Calculated properties

Q: What does HSEsol give for AlIn7Ga4As12 in P1 (remark: doubtful: it includes the strain energy of another functional's geometry)?
A: The mixing energy relative to In<sub>2</sub>GaAs<sub>3</sub> and Al<sub>2</sub>GaAs<sub>3</sub> in the Cm structure is 3.631 meV/atom.

Q: What does PET-OMat-S (machine-learned potential) give for triclinic Ga<sub>2</sub>InAl<sub>3</sub>As<sub>6</sub> in No. 1?
A: The mixing energy relative to In<sub>2</sub>GaAs<sub>3</sub> and Al<sub>2</sub>GaAs<sub>3</sub> in the Cm structure is 4.305 meV/atom.